Computed values

Q: What does a collision-limit estimate on ωB97M(2)//PBE0-D3(BJ) give for the gas-phase reaction SiH3(NCO) → SiH3 + NCO (remark: not checked against measurements)?
A: The log10 of the upper-bound first-order rate constant (s⁻¹) in the high-pressure limit at 200 °C is -36.2, the log10 of the upper-bound first-order rate constant (s⁻¹) in the high-pressure limit at 300 °C is -26.7 and the log10 of the upper-bound first-order rate constant (s⁻¹) in the high-pressure limit at 400 °C is -20.1.

Task: estimate the r2SCAN+rVV10 result for anatase TiO₂ co-doped with 1 Er and 1 Ta on Ti sites per 8 formula units (most stable of the configurations tested, unstressed, P1 space group, axes in the ideal anatase setting with a ≤ b) (remark: not checked against measurements; the cell is polar, so this may be a frozen ferroelectric's response; includes local shifts around the defects).
Answer: ionic contribution to the polarization based on formal charges 4.4 μC/cm²

Task: estimate the CCSD(T)//ωB97X-D3(BJ) result for the reaction MoOCl(g) → MoO(g) + Cl(g) (remark: not checked against measurements; some of this molecule's thresholds have a large triples correction).
Answer: BDE at 0 K 4.75 eV

Task: estimate the PBE0-D3(BJ) result for the gas-phase reaction [Li(NEtMe)]2 → 2 Li(NEtMe) (remark: not checked against measurements).
Answer: ΔH_diss(298 K) 229.8 kJ mol⁻¹ and ΔS of reaction at T = 298 K and p = 1 bar 183 J/(mol K)

Q: What does HSE06 give for an O vacancy defect complexed with an O vacancy defect in tetragonal zirconium orthosilicate (ZrSiO₄) in I4₁/amd (global-minimum configuration found for each charge state) (remark: not checked against measurements)?
A: The ε(0/+) − Ev is 3.94 eV, the pressure coefficient of the (+1/0) charge transition level with respect to the valence band edge is -8 meV/GPa and the d(EC − ET)/dp, +1/0 level is 36 meV/GPa.

Task: estimate the r²SCAN result for an In atom (bonded to 5 O; 2.84 Å from the defect) at an O vacancy (charge 0; the missing O was bonded to 3 In; nearest metals In at 1.7 Å, In at 1.8 Å, In at 2.8 Å, In at 3.3 Å and In at 3.7 Å) in amorphous In-Zn oxide (In:Zn = 2:1) (remark: such values missed their lab check, which had only other elements; a learned potential made the glass).
Answer: nuclear quadrupole interaction constant C_Q(¹¹⁵In) 330 MHz and asymmetry parameter η of the electric field gradient tensor 0.48

Q: What does r²SCAN give for Ni replacing W at the peak of the γ-surface path for a 1/2[111̄] displacement on (112) in cubic tungsten (W) in Im3̄m (remark: not checked against measurements)?
A: The segregation energy at the site closest to the fault plane (negative = bound) is -1.172 eV.

Task: estimate the one-shot HSE06 on r2SCAN+rVV10 orbitals and geometries result for a suspended 6-cation-layer-thick TiO₂ membrane cut parallel to the (001) plane of anatase (I41/amd) (bare surfaces) (remark: not checked against measurements; these methods wrongly put other TiO2 phases below rutile).
Answer: ΔE vs. bulk rutile (P42/mnm) 231.0 meV per cation and energy of the parent bulk crystal relative to bulk rutile (P42/mnm) -90.5 meV per cation

Q: What does a mean-field microkinetic model on optB88-vdW//rev-vdW-DF2 (worse than guessing on published processes) give for thermal ALD of RhSi on Si-terminated MnP-type RhSi(011) (axes b < a < c) from RhCl3, then Si3H8 (doses: 10 Pa for 2 s then 100 Pa for 10 s, with 5 s purges) (remark: this model missed its lab check; growth from the precursor alone may be false; some by-products' volatility is assumed; saturation is unsure, as dense layers rebuild the surface; unlimited, CVD-like growth from an endless supply of gas; the amount may depend on the film's assumed reach)?
A: The net growth per cycle of rhodium at a deposition temperature of 200 °C is 17 atoms/nm² and the net growth per cycle of silicon at a deposition temperature of 200 °C is 22 atoms/nm².

Task: estimate the r2SCAN+rVV10 result for a surface O atom (bonded to H and Si, and to Ga of the adsorbate; donating an H bond to O; 0.2 Å below the adsorbate-free surface's top heavy atom) beside intact adsorbed GaMe3 on α-quartz SiO₂(0001) surface at a geminal hydroxyl coverage of 9.7 nm⁻² (coverage = 0.70/nm2).
Answer: bonded O–H distance 0.99 Å, bonded O–Si distance 1.63 Å, surface–adsorbate O–Ga bond length 2.23 Å and H···O hydrogen-bond length (as donor) 1.69 Å

Task: estimate the optB88-vdW//rev-vdW-DF2 result for an adlayer of Cp on Pt(111) (1.29 nm² cell) (remark: not checked against measurements).
Answer: mean energy of formation per adsorbate from CH₄(g) and H₂(g) at 0.8 per nm² 4.05 eV, mean energy of formation per adsorbate from CH₄(g) and H₂(g) at 1.6 per nm² 4.20 eV, mean energy of formation per adsorbate from CH₄(g) and H₂(g) at 2.3 per nm² 4.24 eV and mean energy of formation per adsorbate from CH₄(g) and H₂(g) at 3.1 per nm² 4.47 eV

Task: estimate the scalar-relativistic r2SCAN result for the Ti + As system (two neutral atoms in free space) (lowest-energy electronic solution found, interaction potential in units of the bare nucleus–nucleus Coulomb energy) (remark: not checked against measurements).
Answer: Coulomb screening factor for atoms 0.6 Å apart 0.0394, Coulomb screening factor for atoms 0.7 Å apart 0.0277 and Coulomb screening factor for atoms 0.8 Å apart 0.0201

Q: What does B2GP-PLYP-D3(BJ)//ωB97X-D3(BJ) give for the gas-phase dissociative electron attachment e⁻ + nPrCHO → CH2CH2CHO⁻ + CH3 (parent molecule: butanal) (remark: not checked against measurements)?
A: The thermochemical threshold Eth(0 K) is 3.05 eV.

Task: estimate the RPBE//rev-vdW-DF2 result for atomic Nb adlayer on Si-terminated NbSi₂(101̄2) (1.53 nm² of surface per periodic cell) (remark: not checked against measurements; the surface itself rearranges; lies above a mixture of thinner and denser layers in rev-vdW-DF2).
Answer: average formation energy per adsorbate at a coverage of 2.6 nm⁻², relative to bulk Nb 0.14 eV

Task: estimate the rev-vdW-DF2//r2SCAN+rVV10 result for SiH2(NHtBu)2 adsorbed on Ge(100)-(2×1), with one Cl on each dimer atom (coverage 0.39 per nm², intact) (remark: not checked against measurements).
Answer: adsorption energy, negative when adsorption is favourable -0.45 eV

Task: estimate the r2SCAN on r2SCAN+rVV10 geometries result for an Al atom (in C2H6Al; bonded to 2 C, and to 3 Mo of the surface) of reacted AlMe2Cl (split into C2H6Al (on Mo) and Cl (on Mo)) on clean (110) surface of molybdenum (coverage = 0.89/nm2) (remark: other products may be lower).
Answer: initial-state Bader charge of Al (no core hole) 1.64 e, net Bader charge of the core-ionized aluminum atom, core-hole charge included 0.82 e and adsorbate Bader electron gain in the core-hole state (overstates charge transfer) 1.53

Task: estimate the ωB97X-D3(BJ) result for gaseous MgCl(NHtBu)⁻ (doublet, anion of: (tert-butylamido)chloromagnesium).
Answer: r(Mg-Cl) 2.316 Å, r(Mg-N) 1.957 Å and Cl-Mg-N bond angle 123 °

Q: What does GGA-PBEsol give for Ti-substituted Pca2₁ HfO₂, 12.5% of cation sites (single-domain (001) epitaxial film at 0% in-plane biaxial strain, single Hf₂₈Ti₄O₆₄ SQS, 1 ∥ long axis, 3 ∥ polarization defined relative to the fluorite phase) (remark: not checked against measurements)?
A: The stiffness coefficient C44 is 85 GPa, the stiffness coefficient C55 is 79 GPa and the stiffness coefficient C66 is 125 GPa.

Task: estimate the RPBE//rev-vdW-DF2 result for the elementary step CH₃* + * → CH₂* + H* on Ir(211).
Answer: barrier height from the adsorbed reactant to the transition state 0.17 eV

Q: What does r2SCAN + one-dimensional multiphonon theory with HSE06 coupling give for a Si vacancy defect in 3C-silicon carbide in F4̄3m (overall spin moment 2 μB when the defect charge is 0, 3 μB when it is -1, metastable arrangement when it is 0) (remark: may be a broken-symmetry spin state; other routes probably dominate; such values missed their lab check badly, and real capture can be far faster)?
A: The hole-capture cross section of the -1 charge state at 300 K, direct multiphonon process is 1.1e-17 cm².

Task: estimate the r²SCAN result for In in an interstitial position in monoclinic HZO (HfZrO₄) in Pc (atomically ordered alloy, minimum-energy site along the migration pathway) (remark: a rival form or path lies close; not checked against measurements).
Answer: V_rel (q = +1, EF = VBM) 20.2 Å³ and relaxation volume of the defect with charge +1, electron chemical potential at the CBM 22.3 Å³

Task: estimate the r²SCAN result for ordinary oxygen site in the vicinity of the interface of amorphous HfO₂ on amorphous InGa₃Zn₂O₈ (1.4 Å into the amorphous InGa3Zn2O8 from interface 1, total charge +1, reaction: O-H → H on another O, sought towards the channel's middle) (remark: one path at one site in one model; an end point may not be fully relaxed; not checked against measurements).
Answer: Ea (forward) 0.04 eV

Q: What does LDA give for cation-codoped polar orthorhombic HfO₂ containing La (12.5% of cation sites) and W (6.25% of cation sites) (stress-free, Hf₂₆La₄W₂O₆₄ SQS supercell, one configuration) (remark: not checked against measurements)?
A: The computed band gap (counting any defect levels) is 2.4 eV.

Task: estimate the transition-state theory on r2SCAN-D4//PBE0-D3(BJ) with Lindemann falloff result for the gas-phase reaction Ni(CH2CHCH2)2 → Ni + CH2CHCH2CH2CHCH2 (remark: the same calculation in ωB97M-V missed its lab check on main-group rates; the saddle lies below the separated products; a ground state's spin is unsure; the products need a change of spin).
Answer: upper-limit log10 k (k in s⁻¹) at 300 °C with 100 Pa of N₂ as bath gas -14.2